{"compound": "Nb1 Ru6 Sc5", "space_group": "Immm", "method": "isotropic Eliashberg theory in r2SCAN", "superconducting critical temperature T_c (isotropic Migdal–Eliashberg, r2SCAN, with any spin–orbit coupling correction) [K]": 0.0}
{"compound": "Ti3CdC2", "space_group": "P63/mmc", "method": "isotropic Eliashberg theory in r2SCAN", "superconducting critical temperature T_c (isotropic Migdal–Eliashberg, r2SCAN, with any spin–orbit coupling correction) [K]": 0.0}